r2SCAN meta-GGA gives an In atom (with a share of the trapped electrons; neighbours O at 2.09, 2.18, 2.24 and 2.38 Å; nearest metal In at 2.80 Å; 2.05 Å from the defect) at an O vacancy holding one H (charge -1; as H on metal; the missing O was bonded to 3 In; nearest metals In at 2.1 Å, In at 2.1 Å, In at 2.3 Å, In at 3.5 Å and Zn at 3.5 Å) in In-Zn-O in the amorphous phase (In:Zn at. ratio 1:5) (remark: such values missed their lab check, which had only other elements; a learned potential made the glass; it may ionize in a larger cell; metals trap two of the electrons, and in HSE06 such forms are almost never as stable as charge +1) a ¹¹⁵In NQCC (C_Q) of 380 MHz and an asymmetry parameter η of the electric field gradient tensor of 0.61.
HSE06 on r²SCAN geometries predicts that an In atom (neighbours O at 2.12, 2.13, 2.18, 2.20 and 2.34 Å; H at 1.86 Å; nearest metal In at 3.04 Å; 1.86 Å from the defect) at interstitial H (charge -1; as H on metal; nearest metals In at 1.9 Å, In at 2.0 Å, Ga at 2.6 Å, Ga at 3.1 Å and In at 3.1 Å) in a-In–Ga–Zn–O with cation ratio In:Ga:Zn = 2:2:1 (remark: such values missed their lab check, which had only other elements; a learned potential made the glass; usually not the lowest form at this charge) has a ¹¹⁵In NQCC (C_Q) of -125 MHz and an asymmetry parameter η of the electric field gradient tensor of 0.33.
HSE06 on r²SCAN geometries gives an In atom (bonded to 5 O at 2.08 to 2.24 Å) (the lower in coupling of 2 such) in a-In–Ga–Zn–O with cation ratio In:Ga:Zn = 5:1:3 (defect-free, quenched sample 2) (remark: such values missed their lab check, which had only other elements; a learned potential made the glass; the sign means little, as η is near 1) a ¹¹⁵In NQCC (C_Q) of -289 MHz.
r2SCAN meta-GGA gives an In atom (bonded to 5 O; 2.48 Å from the defect) at an O vacancy (charge +2; the missing O was bonded to 3 In and 1 Zn; nearest metals In at 2.4 Å, In at 2.4 Å, In at 2.5 Å, Zn at 2.5 Å and Zn at 3.2 Å) in a-In–Ga–Zn–O with cation ratio In:Ga:Zn = 4:1:1 (remark: such values missed their lab check, which had only other elements; a learned potential made the glass) a ¹¹⁵In NQCC (C_Q) of 452 MHz and an asymmetry parameter η of the electric field gradient tensor of 0.38.
r2SCAN meta-GGA predicts that an In atom (bonded to 6 O at 2.12 to 2.33 Å) in amorphous InGaZnO4 (cooled at 270 K/ps) (defect-free, quenched sample 5) (remark: such values missed their lab check, which had only other elements; a learned potential made the glass) has a ¹¹⁵In NQCC (C_Q) of -199 MHz and an asymmetry parameter η of the electric field gradient tensor of 0.30.
LAK on r²SCAN geometries predicts that an In atom (bonded to 5 O; 3.45 Å from the defect) at interstitial H (charge -1; as H on metal; nearest metals In at 1.8 Å, In at 1.9 Å, In at 2.8 Å, In at 2.9 Å and In at 3.5 Å) in In2O3 in the amorphous phase (remark: such values missed their lab check, which had only other elements; a learned potential made the glass; usually not the lowest form at this charge) has a ¹¹⁵In NQCC (C_Q) of -132 MHz.
LAK on r²SCAN geometries gives an In atom (bonded to 6 O; 2.63 Å from the defect) at an O vacancy (charge +2; the missing O was bonded to 3 In and 1 Zn; nearest metals Zn at 1.9 Å, In at 2.3 Å, In at 2.4 Å, In at 2.6 Å and In at 3.4 Å) in amorphous In-Ga-Zn oxide (In:Ga:Zn = 3:1:2) (remark: such values missed their lab check, which had only other elements; a learned potential made the glass; includes a lasting rearrangement of the glass) a ¹¹⁵In NQCC (C_Q) of 76 MHz.
LAK on r²SCAN geometries predicts that an In atom (bonded to 5 O; 3.09 Å from the defect) at interstitial H (charge -1; as a hydroxyl; nearest metals Ga at 2.2 Å, Zn at 2.2 Å, Ga at 2.5 Å, Zn at 2.6 Å and In at 3.1 Å) in a-In–Ga–Zn–O with cation ratio In:Ga:Zn = 4:2:3 (remark: such values missed their lab check, which had only other elements; a learned potential made the glass; metals trap two of the electrons, and in HSE06 such forms are almost never as stable as charge +1; includes a lasting rearrangement of the glass) has a ¹¹⁵In NQCC (C_Q) of 223 MHz.
r2SCAN meta-GGA predicts that an In atom (bonded to 6 O; to 5 O without the defect; 3.22 Å from the defect) at an O vacancy holding one H (charge +1; as H on metal; the missing O was bonded to 1 In and 2 Ga; nearest metals Ga at 1.7 Å, In at 2.2 Å, Ga at 2.8 Å, In at 3.4 Å and Ga at 3.6 Å) in amorphous In-Ga oxide (In:Ga = 1:1) (remark: such values missed their lab check, which had only other elements; a learned potential made the glass; includes a lasting rearrangement of the glass) has a ¹¹⁵In NQCC (C_Q) of 253 MHz and an asymmetry parameter η of the electric field gradient tensor of 0.62.
r2SCAN meta-GGA predicts that an In atom (bonded to 5 O at 2.06 to 2.19 Å) in a-In–Ga–Zn–O with cation ratio In:Ga:Zn = 2:1:1 (defect-free, quenched sample 2) (remark: such values missed their lab check, which had only other elements; a learned potential made the glass) has a ¹¹⁵In NQCC (C_Q) of -187 MHz and an asymmetry parameter η of the electric field gradient tensor of 0.73.
r²SCAN with semicore states gives an In atom (bonded to 5 O at 2.08 to 2.31 Å) in In-Zn-O in the amorphous phase (In:Zn at. ratio 1:3) (defect-free, quenched sample 3) (remark: such values missed their lab check, which had only other elements; a learned potential made the glass) a ¹¹⁵In NQCC (C_Q) of 300 MHz.
LAK on r²SCAN geometries predicts that an In atom (bonded to 6 O; 3.56 Å from the defect) at an O vacancy holding one H (charge -1; as H on metal; the missing O was bonded to 3 In and 1 Zn; nearest metals Zn at 1.9 Å, In at 2.2 Å, In at 2.6 Å, In at 3.1 Å and Zn at 3.7 Å) in a-In–Ga–Zn–O with cation ratio In:Ga:Zn = 1:1:2 (remark: such values missed their lab check, which had only other elements; a learned potential made the glass; metals trap two of the electrons, and in HSE06 such forms are almost never as stable as charge +1; includes a lasting rearrangement of the glass) has a ¹¹⁵In NQCC (C_Q) of 128 MHz.